Zr4GeC2As [P-6m2]
functional: r²SCAN
formation energy from the elements: -1.05 eV per atom

ZnPb3Sn2Te6 [C2/m, No. 12]
functional: PET-OMAD-S (machine-learned potential)
remark: without LO-TO splitting
highest Γ-point phonon frequency: 119 cm⁻¹